Simulation summary

A Sc–Sc defect pair (Sc<sub>Hf</sub>–Sc<sub>Hf</sub>) in monoclinic hafnium dioxide in P2<sub>1</sub>/c (charge -1, spin 1/2, about C1 symmetry, nucleus: Hf with 7 O at 2.04 to 2.23 Å, 2.21 Å from the atom with the most spin) was studied in DD-PBE0 on HSE06 geometries (remark: this charge is never the stable one; the isotropic part lacks core polarization), where its A<sub>iso</sub>(¹⁷⁷Hf) equals -16.0 MHz and its axial part (A∥ − A<sub>iso</sub>)/2 of the ¹⁷⁷Hf hyperfine tensor equals -0.69 MHz.